DFT results

compound	space group	case	functional	remark	enthalpy of solution from the pure element [eV]
Hf2InC MAX phase	-	Ba as a dilute alloying solute	r2SCAN	it replaces In; with a chemical potential of -0.94 eV for the replaced atom	2.10
C14 Laves phase TiFe2	P63/mmc	Cu as a dilute alloying solute	r2SCAN	it replaces Fe; with a chemical potential of -0.18 eV for the replaced atom	0.37
Cu3AsSe4	I-42m	Mo as a dilute alloying solute	r2SCAN	it replaces As; with a chemical potential of -0.28 eV for the replaced atom	-0.84
CaGaN	P4/nmm	dilute Sb solute	r2SCAN	it replaces Ga; with a chemical potential of -0.5 eV for the replaced atom	0.03
Bi3Se4	R-3m	dilute As solute	r²SCAN+rVV10	it replaces Se; with a chemical potential of -0.73 eV for the replaced atom	-0.46
omega-WB2	-	Cu as a dilute alloying solute	r2SCAN	it replaces W; with a chemical potential of -0.51 eV for the replaced atom	1.16
LaRh3Si2	Imma	dilute P solute	r2SCAN	it replaces Si; with a chemical potential of -2.19 eV for the replaced atom	-2.13
Ni3N	P6322	dilute O solute on N's site	r2SCAN	with a chemical potential of 0.0 eV for the replaced atom	-0.42
PrPdZn	P-62m	Si as a dilute alloying solute	r2SCAN	it replaces Zn; with a chemical potential of -0.44 eV for the replaced atom	-0.81
hexagonal YSi2	-	Ga as a dilute alloying solute	r2SCAN	it replaces Si; with a chemical potential of 0.0 eV for the replaced atom	-0.40
ZrMn6Ge6	P6/mmm	Ga as a dilute alloying solute	r2SCAN	it replaces Ge; with a chemical potential of 0.0 eV for the replaced atom	-0.13
W7Mo	Im-3m	Al as a dilute alloying solute	r2SCAN	it replaces W; with a chemical potential of 0.0 eV for the replaced atom	-0.17